First-principles data

Q: What does GGA-PBEsol give for ordered Cs0.5Rb0.5VN2 (space group F-43m) (-1% uniaxial deformation along [110]) (remark: without LO-TO splitting)?
A: The highest Γ-point phonon frequency is 1060 cm⁻¹.

Task: estimate the GGA-PBEsol result for Cd2ZnS3 (space group Imm2) (remark: without LO-TO splitting).
Answer: highest Γ-point phonon frequency 316 cm⁻¹

Q: What does r²SCAN give for Bi2CuF8 (space group C2/m) (remark: without LO-TO splitting)?
A: The highest Γ-point phonon frequency is 547 cm⁻¹.

Task: estimate the r²SCAN result for Ag3ScLuLa (space group I4/mmm) (remark: without LO-TO splitting).
Answer: highest Γ-point phonon frequency 181 cm⁻¹

Task: estimate the HSE result for HHgOF (space group Pnma) (remark: without LO-TO splitting).
Answer: highest Γ-point phonon frequency 3513 cm⁻¹

Q: What does GGA-PBEsol give for WSc2N4 (space group Fddd) (remark: without LO-TO splitting)?
A: The highest Γ-point phonon frequency is 935 cm⁻¹.

Q: What does r2SCAN+D3(BJ) give for CaSc2ZrO6 (space group R3) (at 7.5 GPa) (remark: without LO-TO splitting)?
A: The highest Γ-point phonon frequency is 705 cm⁻¹.

Q: What does r²SCAN give for BaMg2SbBi (space group P3m1) (remark: without LO-TO splitting)?
A: The highest Γ-point phonon frequency is 239 cm⁻¹.